compound & symmetry & system & functional & remark & result \\
\hline
LiBeAs & P63/mmc & - & DFT (PBEsol) & doubtful & lattice thermal conductivity along the c axis at 300 K 1.553 W/(m K) \\
YTlSSe & P-6m2 & -2.4% uniaxial strain along [0001] & DFT (PBEsol) & without LO-TO splitting & highest zone-center phonon frequency 277 cm-1 \\